1. FeCoB (Fmmm): DFT (PBEsol) density of states within about 0.2 eV of the Fermi level 0.781 states/eV per atom, spin polarisation near the Fermi level -23.23 %, largest spin moment on one atom 1.912 μB
2. CSi7 (R3), +0.8% (0001) biaxial strain: GFN1-xTB (tight binding) density of states within about 0.2 eV of the Fermi level 0.127 states/eV per atom, energy relative to the unstrained cell 1.056 meV/atom, mean in-plane stress, positive in tension 1.282 GPa
3. L12 Pd3Au (Pm-3m), -1% (110) biaxial strain: DFT (PBE) density of states within about 0.2 eV of the Fermi level 1.310 states/eV per atom, energy relative to the unstrained cell 2.325 meV/atom, mean in-plane stress, positive in tension -2.284 GPa
4. MoCSi (I4mm), +3% (001) biaxial strain: optB88-vdW density of states within about 0.2 eV of the Fermi level 0.727 states/eV per atom, mean Fermi velocity 4.049 10⁵ m/s